{"compound": "Ti₂TaNb₈", "system": "(001) surface slab, roughly 12 angstroms thick, using the ordered phase's crystallographic axes, outermost niobium atoms replaced by vanadium", "method": "PBEsol", "DOS near EF (about ±0.2 eV) [states/eV per atom]": 1.550, "spin polarisation near the Fermi level [%]": 0.96, "maximum site-projected spin moment [μ_B]": 1.082}
{"compound": "La₄Br₅Cl(010) surface", "space_group": "C2/m", "system": "film 6.0 angstroms in thickness", "method": "PBEsol", "DOS near EF (about ±0.2 eV) [states/eV per atom]": 0.760}
{"compound": "BaPtGa", "space_group": "P4/nmm", "system": "(100) surface, 9.3 Å film", "method": "PBEsol", "DOS near EF (about ±0.2 eV) [states/eV per atom]": 0.671}
{"compound": "Ta3NbP4", "space_group": "Imm2", "system": "(100) surface, 4.9 Å film", "method": "r2SCAN", "DOS near EF (about ±0.2 eV) [states/eV per atom]": 0.814}
{"compound": "Cu2Sb2S5", "space_group": "C2/m", "system": "sheet, 1 layer", "method": "r2SCAN+D3(BJ)", "DOS near EF (about ±0.2 eV) [states/eV per atom]": 0.532}
{"compound": "Hf₂NbCN₂(110) surface", "space_group": "I4mm", "system": "film 6.7 angstroms in thickness", "method": "PBEsol", "DOS near EF (about ±0.2 eV) [states/eV per atom]": 0.329}
{"compound": "Hf₃Si₂", "space_group": "P4/mbm", "method": "PBEsol", "DOS near EF (about ±0.2 eV) [states/eV per atom]": 0.708}
{"compound": "Zr5Ru4Cu", "space_group": "P4/mmm", "method": "LDA", "DOS near EF (about ±0.2 eV) [states/eV per atom]": 0.496}
{"compound": "Hf₆In₂N(101̄0) surface", "space_group": "P3̄m1", "system": "film 10.8 angstroms in thickness", "method": "HISS", "DOS near EF (about ±0.2 eV) [states/eV per atom]": 0.624}
{"compound": "YScMn₂CSi₂(010) surface", "space_group": "Cm", "system": "film 7.4 angstroms in thickness", "method": "optB88-vdW", "DOS near EF (about ±0.2 eV) [states/eV per atom]": 0.710, "spin polarisation near the Fermi level [%]": 0.48, "maximum site-projected spin moment [μ_B]": 2.727}
{"compound": "Rh₂NiSn(110) surface", "space_group": "Fm3̄m", "system": "film 4.3 angstroms in thickness", "method": "PBEsol+SOC", "DOS near EF (about ±0.2 eV) [states/eV per atom]": 1.368, "maximum site-projected spin moment [μ_B]": 0.785, "maximum absolute site-resolved orbital moment m_orb [μ_B]": 0.076}
{"compound": "BaYIn₂(110) surface", "space_group": "P4/mmm", "system": "film 8.3 angstroms in thickness", "method": "PBEsol", "DOS near EF (about ±0.2 eV) [states/eV per atom]": 0.669}